Calculated properties

formula; space group; system; theory; remark; result
NbSTe; P-6m2; -; PBE+D3(BJ); doubtful; density of states within about 0.4 eV of the Fermi level 0.841 states/eV per atom
AuGa2; -; (111) film, about 7 Å thick, with indium in place of the outermost gallium; PBEsol+SOC; -; work function 3.9 eV